First-principles data

Q: What does r2SCAN+rVV10 give for one Y atom on free-standing monolayer 1H-WS2 with one S vacancy in the upper face (where it lands from above) (remark: this method missed its lab check)?
A: The z (mid-plane of the sheet = 0) is 2.32 Å.

Q: What does ωB97M-V/SMD//B3LYP-D4 give for the wet-etch step in which aqueous F⁻ breaks the Ge-Si bond of the SiGe cluster model Ge(SiH$_3$)(OH)$_2$-SiH$_3$ (1 further explicit water, etchant at 1 mol/L, associative path) (remark: this method missed its lab check; with so few waters the separated reactants lie too high, so the etchant seems too reactive)?
A: The complexation free energy at 25 °C (reactant complex minus separated reactants) is -3.2 kJ/mol, the activation free energy from the separated reactants to the first transition state (Ge–F bond formation) at 25 °C is 8.7 kJ/mol, the Gibbs free energy of the first intermediate (adduct) relative to the separated reactants at 25 °C is -5.0 kJ/mol, the ΔG of TS2 vs. separated reactants (Ge–Si cleavage, 25 °C) is 81.6 kJ/mol, the Gibbs free energy of the second intermediate (bond cleaved, new group on the central atom) relative to the separated reactants at 25 °C is 78.5 kJ/mol and the Gibbs energy ΔG of transition state 3 (hydrogen transfer step) with respect to infinitely separated reactants at 25 °C is 86.9 kJ/mol.

Task: estimate the HSE06 on r2SCAN geometries result for an O atom (bonded to 1 In, 1 Ga and 2 Zn; 2.88 Å from the defect) at an O vacancy (charge +2; the missing O was bonded to 1 In, 2 Ga and 1 Zn; nearest metals In at 2.2 Å, Zn at 2.4 Å, Ga at 2.5 Å, Ga at 2.8 Å and In at 3.1 Å) in amorphous InGaZnO$_4$ cooled from the melt at 3 K/ps (remark: such values missed their lab check; a learned potential made the glass).
Answer: electric quadrupole coupling constant C_Q of the O-17 nucleus -1.78 MHz

Task: estimate the ωB97M-V//ωB97X-D3(BJ) result for the gas-phase dissociation CHF2OCH3⁻ (in loosely held pieces) → CHF2O⁻ + CH3 (parent molecule: difluoromethyl methyl ether) (remark: not checked against measurements; the ion is at best metastable).
Answer: dissociation energy at 0 K 0.15 eV

Q: What does r2SCAN+rVV10 give for a free-standing (101) film of 8 cation layers cut from polar orthorhombic (Pca21) HfO2 (polar axis c, with 1 × (O replaced by 2 F) on each face per 36 Å² cell) (remark: not checked against measurements; it may have no barrier to the lower form; only metastable)?
A: The interlayer relaxation between cation layers 7 and 8 relative to the bulk (numbered from the positive polar surface) is -7.8 %.

Task: estimate the HSE06 on r2SCAN+rVV10 geometries result for the head-to-tail 90° domain wall on (101) in polar orthorhombic (Pca21) ZrO2 (a twin that exchanges a and c, by the operation (c,-b,a)) (remark: not checked against measurements).
Answer: wall energy 545.9 mJ/m² and energy barrier for collective wall migration by one step (O remains in its cation tetrahedron) 32.7 mJ/m²

Q: What does r2SCAN-D4//ωB97X-D3(BJ) give for gaseous ZnH(NEtMe) (name: (ethylmethylamido)hydridozinc) (remark: not checked against measurements; the ion is at best metastable)?
A: The adiabatic electron affinity is -0.16 eV and the vertical detachment energy (VDE) of the anion is 0.72 eV.

Task: estimate the r2SCAN meta-GGA result for interstitial Ta in CoSi2 in Fm-3m (remark: not checked against measurements).
Answer: ΔE$_f$ relative to the most stable Ta site (Co-rich limit set by E$_f$ = 0 for a native defect) 0.00 eV, ΔE$_f$ relative to the most stable Ta site (Si-rich limit set by E$_f$ = 0 for a native defect) 0.00 eV and E$_f$ − E$_f$,min for Ta sites at mid-range chemical potentials 0.00 eV

Task: estimate the RPBE//rev-vdW-DF2 result for the reaction cyclo[CCCH2CHCCHCHCH2]* + O* → cyclo[CCCH2CHCCCHCH2]* + OH* on Rh(211) (remark: not checked against measurements).
Answer: ΔE$_{rxn}$ (species adsorbed separately) -0.45 eV

Q: What does r2SCAN meta-GGA give for an interstitial Bi atom in OSG (SiCOH) with two methyl groups per three Si atoms (charge: 0, configurational average over supercells) (remark: the glass is a bond-switching model)?
A: The Q$_{Bader}$(Bi) at the initial minimum of the migration path is 0.31 e, the total magnetic moment in the initial state of migration is 2 μB, the shortest interatomic distance to Bi in the initial state of migration is 2.60 Å and the elastic strain energy of the glass network at the start of migration is 2.27 eV.

Task: estimate the LAK ΔSCF on r2SCAN geometries result for an O atom (bonded to 3 Al at 1.95 to 2.02 Å and 2 Mo at 2.41 to 2.50 Å; 2.7 Å from the defect's centre; 2.2 Å into the amorphous Al2O3 from the electrode's outer plane) at an O vacancy (1.2 Å outside the electrode's outer plane) in a stack of metal-insulator-metal stack (amorphous Al$_2$O$_3$, Mo(110) electrodes, O excess of 6.2 atoms/nm²) (remark: atoms' shifts narrowly missed their lab check; one small model of the interface; the stack has a lower, rebuilt form; the oxide's binding energies are probably too high).
Answer: Fermi-level-referenced O 1s binding energy (calibrated with one measured line) 530.48 eV

Q: What does r2SCAN meta-GGA give for Cu at the (21-31) TB in hcp Ru (0.93 nm² per solute atom) (remark: only its sign was checked against measurements; the host has moments that may be an artifact)?
A: The solute-induced change in the work of separation per solute atom in the Rice-Wang model, lowest-energy site on either fracture surface (negative = embrittling) is -0.78 eV and the segregation-induced change in ideal work of fracture per unit area, solute at its most stable site on either fracture surface is -0.13 J m⁻².